Q: What does r2SCAN meta-GGA give for tetragonal LiCmOSe in P4/nmm?
A: The mean Bader charge on lithium atoms is 0.87 e, the mean net atomic charge of curium from Bader analysis is 2.02 e, the mean Bader charge on oxygen atoms is -1.33 e and the mean Bader charge on selenium atoms is -1.56 e.

Task: estimate the r2SCAN meta-GGA result for tetragonal Y₂HfPt₃Si₄ in P-4m2.
Answer: mean Bader charge on yttrium atoms 1.79 e, mean Bader charge on hafnium atoms 1.51 e, mean Bader charge on platinum atoms -2.13 e and mean Bader charge on silicon atoms 0.33 e

Q: What does r2SCAN+rVV10 give for rhombohedral CsGdS₂ in R-3m?
A: The mean Bader charge on cesium atoms is 0.79 e, the mean Bader charge on gadolinium atoms is 1.94 e and the mean Bader charge on sulfur atoms is -1.36 e.

Q: What does r2SCAN meta-GGA give for InO in I4/mmm?
A: The mean Bader charge on indium atoms is 1.31 e and the mean Bader charge on oxygen atoms is -1.31 e.